DFT results

interstitial H near the interface of amorphous Al2O3 on ZnO(11-20), 1.8 Å into the amorphous Al2O3 from interface 1, bonded to 1 O at charge +1, bonded to 1 Al at charge -1 by r2SCAN (remark: one site in one model; one charge is only metastable; not converged with the cell's size; the same calculation in HSE06 missed its lab check) -> E(+1/0) − EV, with EV of ZnO 4.42 eV, E(+1/-1) − EV, with EV of ZnO 2.62 eV